DFT results

| Compound | Method | Remark | Energy of a form that breaks surface bonds, relative to the lowest intact form [eV] |
|---|---|---|---|
| Ru_3/CH3–Si(111) (one CH3 on each top-layer Si atom) | r²SCAN+rVV10 | this method missed its lab check; reactions weren't searched for, so a lower one may exist | 0.41 |